Within M11-L, BaSrYVO6 (I-4) is found to have a calculated energy band gap of 1.86 eV. Within HISS, C6H4BCl3N2Se (C2/m) (at 4.5 GPa) is found to have a calculated energy band gap of 2.04 eV. Ti3WN6 (Cmc21) (on the lattice of Zr3WN6) was studied in HSE06, where its calculated energy band gap equals 1.87 eV. Within LDA, Ag2MgC2O6 (R-3) is found to have a calculated energy band gap of 1.20 eV. W3Ta2NbAl2 (Pm) was studied in HSE06, where its calculated energy band gap equals 0.00 eV. Within HSE06, ZnSiP2 (Pna2_1) is found to have a calculated energy band gap of 2.27 eV. Experiment gives ZnSiP2 (I-42d) a band gap of 2.13 eV (77 K, pseudodirect or indirect, weak, E perpendicular to c, possibly defect-related, absorption). B19 TiPt (Pmma) (+2% biaxial strain in the (100) plane) was studied in WC, where its calculated energy band gap equals 0.00 eV. CaIrO3-type Al2O3 (Cmcm) was studied in HSE06, where its calculated energy band gap equals 6.51 eV. When Al2O3 (phase not stated) is measured, the band gap is 8.7 eV (approximate value).